First-principles data

* Sc2AlTl (space group Fm-3m, no. 225): PET-OMat-S (machine-learned potential) cell volume per atom 21.6 Å³ per atom